{"formula": "tetragonal Mg2ZnN2", "sg": "I4/mmm", "case": "temperature: 300, grain: 20", "xc": "r²SCAN", "lattice thermal conductivity in its best direction at 300 K by the Boltzmann equation in r2SCAN [W/(m K)]": 47.58, "mean lattice thermal conductivity with one isotope of each element at 300 K by the Boltzmann equation in r2SCAN [W/(m K)]": 54.58, "share of the heat-carrying phonons' scattering that is by four-phonon collisions at 300 K by the Boltzmann equation in r2SCAN [%]": 5.8, "free path beyond which half of the heat is carried at 300 K by the Boltzmann equation in r2SCAN [nm]": 94.5, "lattice thermal conductivity along a at 300 K by the Boltzmann equation in r2SCAN [W/(m K)]": 47.58, "lattice thermal conductivity along b at 300 K by the Boltzmann equation in r2SCAN [W/(m K)]": 47.58}
{"formula": "SnTaS2", "sg": "R-3m", "case": "(0001) surface", "xc": "r²SCAN", "surface energy [J/m2]": 0.30}